Computed values

H-decorated O vacancy near the interface of amorphous ZrO₂ on amorphous SiO₂, 1.2 Å into the amorphous ZrO2 from interface 1; DFT-HSE06 (remark: one site in one model; not checked against measurements); binding energy of H relative to interstitial H at 4.6 Å into the amorphous ZrO₂, positive for bound, EF at the a-ZrO₂ CBM: -0.92 eV